DFT results

ZnMn2SnO6 (#146) was studied in DFT (PBEsol), where its maximum spin magnetic moment on a single atom equals 3.724 μB.

Within optPBE-vdW, a neutral vacancy on the Se sublattice (V_Se) (site 2 of 2) in Sc6PtP2Se3 (#2) (36-atom supercell, referenced to the pure elements) (remark: doubtful: it includes the strain energy of another functional's geometry) is found to have a defect formation energy of 4.14 eV.

The (10-10) surface plane of Hf3Pt2NiAl3 (#189) (6.1 Å thin film) was studied in DFT (LDA), where its vacuum work function equals 3.81 eV.

Within DFT (r2SCAN), Cu on the Fe site (Cu_Fe) in Fe2MnSnN (#123) (on 1 of 12 sublattice sites) (remark: doubtful) is found to have a substitution energy of 0.30 eV.

Within r2SCAN+D3(BJ), the (100) surface plane of NaLiZnO2 (#12) (10.5 Å thin film) is found to have a calculated minimum vertical band gap of 2.348 eV.

Ag substituting for Nb in A15 Nb3Ge (Pm-3n) (1 in 24) was studied in DFT (r2SCAN), where its substitution energy equals 0.80 eV.

Within DFT (LDA), the (010) surface plane of Ba2Y2O5 (#12) (4.3 Å thin film) is found to have a calculated minimum vertical band gap of 3.097 eV.

Pt3Sn2 (Cmcm) was studied in DFT (r2SCAN), where its cell length a equals 3.841 Å, its b-axis length equals 12.58 Å and its c lattice constant equals 7.825 Å.

Si on the N site (Si_N) (site 3 of 3) in Ca2LaTaN4 (#31) (on 1 of 16 sublattice sites) was studied in r2SCAN+rVV10, where its M_tot per cell equals 1 μB and its maximum spin magnetic moment on a single atom equals 0.284 μB.

Within DFT (PBEsol), the (100) surface plane of B19 TiAu (18.4 Å thin film) is found to have a γ_surf of 1.81 J/m2.

The (110) surface plane of ScHfZn2 (#123) (9.2 Å thin film) was studied in DFT (r2SCAN), where its N(E) within ~0.2 eV of EF equals 0.861 states/eV per atom.

When Si (Cmcm) is measured, the band gap is 1.3 eV (orthorhombic o-Si24 (CAS zeolite type), quasidirect, approximate). Within hybrid DFT (HSE06), open-framework Si (Si24) (Cmcm) is found to have a calculated widest DOS gap near the Fermi level EF of 1.048 eV and a calculated electronic gap between occupied and empty levels of 1.048 eV.

The (100) surface of NdZnAsO (P4/nmm) (4.0 Å film) was studied in DFT (PBEsol), where its vacuum work function equals 4.30 eV.

Within DFT (r2SCAN), ZrPdIn2 (#123) is found to have a V/N of 19.7 Å³/atom.

The (100) surface of MnIr2Ni6 (P-1) (8.6 Å film) was studied in DFT (PBEsol) (remark: not the ground state), where its magnetic moment per atom equals 0.75 μ_B/atom.

The (110) surface plane of CuSnSb2 (#122) (10.9 Å thin film) was studied in DFT (r2SCAN), where its γ_surf equals 0.57 J/m2.